Computed values

orthorhombic SrRbCl3 [Pnma] by GGA-PBEsol → formation energy from the elements -2.34 eV/atom
Mg4Sc5Al [P4/mmm] by MACE-MPA-0 (machine-learned potential) → C44 57.33 GPa, Poisson's ratio (Voigt–Reuss–Hill average) 0.257, isotropic aggregate VP 6.156 km/s, transverse wave speed cT in a polycrystalline solid 3.518 km/s, Debye temperature ΘD from the average sound velocity 413.1 K
rhombohedral PtV4 [R-3m] by r²SCAN → formation energy from the elements -0.32 eV/atom
orthorhombic NbAgSe3 [Cmcm], (100) face, 6.9-Å-thick slab by PET-OMAD-S (machine-learned potential) → surface energy γ 0.72 J/m^2
orthorhombic ZrCa2O4 [Pbam], (010) face, 4.9-Å-thick slab by SCAN+rVV10 → electron affinity 1.38 eV
tetragonal Cd4MgO5 [I4/mmm], (110) face, 9.3-Å-thick slab by DFT-LDA (remark: doubtful: the gap is so narrow that the bands may be crossed or inverted) → theoretical electronic band gap 0.04 eV
B11 AuTi, lithium incorporated on the titanium sublattice (LiTi), 1 out of 16 by GGA-PBEsol → substitution energy 1.26 eV
rhombohedral Cu9YMg2 [R-3m] by GGA-PBEsol → C33 197.0 GPa, C44 44.61 GPa, Poisson's ratio (Voigt–Reuss–Hill average) 0.314
monoclinic Pt4NbTa3Si4 [Pm] by OFR2 (remark: doubtful: it includes the strain energy of another functional's geometry) → formation energy from the elements -0.73 eV/atom
monoclinic Ga2In6As7Sb [Cm], neutral vacancy on the arsenic sublattice (VAs) (site 5 of 7), vs. pure elements, 48 atoms/cell by r2SCAN+D3(BJ) (remark: doubtful: it includes the strain energy of another functional's geometry) → energy of formation 2.88 eV
cubic AlRhRuSi [F-43m], neutral vacancy on the aluminum sublattice (VAl), 32-atom simulation cell by mBEEF → DOS within ~0.4 eV of EF 0.144 states/eV per atom
tetragonal Zn2Cd3SeTe4 [I-4m2] by r²SCAN → conduction-band effective mass 0.10 m_e
tetragonal Na2FrAsS4 [I-42m], tellurium incorporated on the sulfur sublattice (TeS), 1 out of 16 by HSE → a-axis length 7.297 Å, lattice parameter c 9.045 Å, mean dopant–nearest-neighbour distance 2.531 Å, relative change in volume per atom 2.061 %
monoclinic Pt3VS2Se6 [Pm], 2D form, 2-layer by rVV10 → average nearest-neighbor distance 2.473 Å, out-of-plane distance between the outermost atoms 8.857 Å, avg. interlayer spacing 5.560 Å
tetragonal BiIn3Mg12 [P4/mmm], neutral carbon at an interstitial site (C_i), vs. pure elements, 32 atoms/cell by optB86b-vdW (remark: doubtful: it includes the strain energy of another functional's geometry) → energy of formation 0.35 eV
Bi4Sc5Se, (001)-cut slab, with a thickness of about 15 Å, orientation given in the ordered crystal's own axes by HSE (remark: doubtful) → work function φ 3.85 eV
orthorhombic InMoO4 [Cmmm], (010) face, 6.8-Å-thick slab by GAM → magnetization M 0.17 Bohr magnetons per atom
tetragonal GaPd12Mg3 [P4/mmm], neutral vacancy on the palladium sublattice (VPd) (site 4 of 5), 32-atom simulation cell by r2SCAN+rVV10 → DOS within ~0.4 eV of EF 0.741 states/eV per atom
Au3Sb2 [P21/c], Cd substituting for Au (6-fold site), 1 in 18 by rev-vdW-DF2 (remark: doubtful: it includes the strain energy of another functional's geometry) → substitution energy 0.40 eV
Hf4SnGe [P4/mcc], (101) surface, 4.2 Å film by HSE → work function φ 3.81 eV
orthorhombic SnLiBr3 [Cmc21], 2D form, 2-layer by r2SCAN+rVV10 → directional harmonic mean hole mass ⟨1/mh*⟩⁻¹ 1.884 m_e
cubic RhKCs2Cl6 [Fm-3m], (110) face, 11.2-Å-thick slab by r²SCAN → ionisation energy 5.76 eV
trigonal Ga4NP3 [P3m1], (11-20) face, 5.5-Å-thick slab by HSE → theoretical electronic band gap 2.02 eV
monoclinic Zn2Hg3Se5 [Cm], lithium incorporated on the mercury sublattice (LiHg) (site 2 of 3), 1 out of 9 by GGA-PBEsol (remark: doubtful) → substitution energy -1.09 eV